Calculated properties

formula	space group	case	functional	remark	result
HfS3	P21/m, No. 11	point defect Au(S) (site 1 of 3), 1/24 substitution	DFT-PBEsol	doubtful: it includes the strain energy of another functional's geometry	substitution energy E_sub 1.35 eV
AgSSeY	R-3m, No. 166	-	MS1	-	average electron effective mass 0.35 m_0
FeGa3Sc3Sn2 (10-10) surface	P-62m, No. 189	12.0 Å thin film	hybrid DFT (HSE06)	-	calculated band gap 0.00 eV
Fr2N2Br	C2/m	(010) surface, 7.4 Å film	DFT (r2SCAN)	-	⟨d_NN⟩ 2.475 Å; film thickness t from the outermost nuclear positions 5.369 Å; min. internuclear distance 1.149 Å